When a Ga atom (bonded to 4 O at 1.81 to 1.87 Å) in amorphous InGaZnO4 of low density (5.24 g/cm³) (defect-free, quenched sample 8) is calculated with HSE06 on r2SCAN geometries (remark: such values missed their lab check; a learned potential made the glass), the ⁷¹Ga NMR quadrupolar coupling parameter C_Q is 17.1 MHz.